First-principles data

## tetragonal barium strontium zirconium oxide BaSrZr₂O₆ [I4̄2m]
rigid-ion Morse (force field) results
remark: doubtful: the cell and its end members may not have kept one structure
energy of mixing from BaZrO3 and SrZrO3 in the I4/mcm structure: 8.124 meV/atom

## tetragonal lanthanum rhodium platinum boride LaRh₂PtB [P4/mmm]
r2SCAN-L results
formation energy: -0.8 eV/atom

## hexagonal lithium boride LiB [P6₃/mmc]
SOGGA results
lowest optical phonon at the zone centre (negative if imaginary): 114.6 cm⁻¹

## orthorhombic zinc nickel vanadium oxide ZnNi₂V₂O₈ [Cmce]
DD-r2SCANH results
magnetic moment: 0.3 μB/atom

## SrLaAsS [R3m]
GGA-PBEsol results
remark: doubtful
mean electronic relative permittivity: 9.713
long-wavelength refractive index (mean over directions): 3.117

## tetragonal intermetallic Y₂ScAg₃ [P4/mmm]
r²SCAN results
resistivity times mean free path, ρλ (along c): 14.08 10⁻¹⁶ Ω m²

## tetragonal intermetallic MgYAgAu [I4/mmm]
GGA-PBEsol results
volume: 20 Å³/atom

## hexagonal scandium niobium boride ScNb₂B₆ [P6/mmm]
GGA-PBEsol results
volume: 9 Å³/atom

## trigonal calcium scandium nickel arsenide CaScNi₂As₂ [P3̄m1], in the CaYNi₂As₂ lattice
HSE03+SOC results
density of states within about 0.2 eV of the Fermi level: 0.242 states/eV per atom

## tetragonal rubidium palladium fluoride Rb₂PdF₅ [P4/mmm], P = 2.5 GPa
HSE results
lowest optical phonon at the zone centre (negative if imaginary): 64.54 cm⁻¹

## monoclinic copper chloride CuCl₃ [C2/m], uniaxial strain ∥ [001]: -3.6%, transverse dimensions constant
HISS results
largest spin moment on one atom: 0.826 μB

## ScMn2Si2 [I4/mmm]
r²SCAN results
remark: doubtful; without LO-TO splitting
highest zone-center phonon: 432 cm-1